DFT results

α-cristobalite SiO2(101) surface with 4.9 single silanol groups per nm², gain peak (mostly the antisymmetric C-H stretch of CH3 bonded to N; the lower in wavenumber of 2 such) in the infrared difference spectrum (after less before, reacting groups only, field normal to the surface, 20 cm-1 line width) of the step B-O-H* + Hf(NMe2)4 → B-O-Hf(NMe2)3* + HNMe2 (earlier: BCl3 binds at O-H and loses Cl as HCl, then H2O replaces the grafted group's Cl with OH, releasing HCl (twice)), supercell cross-section 1.6 nm² | r2SCAN+rVV10 (remark: such values missed their lab check in r2SCAN+rVV10; the product may have lower forms) | vibrational frequency in the harmonic approximation 2991 cm⁻¹